Calculated properties

RPBE predicts that an Ir-on-Ta substitution in rock-salt tantalum(IV) carbide (remark: not checked against measurements) has an elastic dipole P, with P_ij = P δ_ij (positive for expansion of the host) of -1.3 eV.

hybrid DFT (HSE06) gives a Rh-on-Ga substitution in zinc-blende gallium monophosphide (lowest-energy configuration for each charge state) (remark: the spin is unsure; not checked against measurements) an isotropic elastic dipole in charge state -1 with the Fermi level at the VBM (positive for lattice expansion) of -1.3 eV.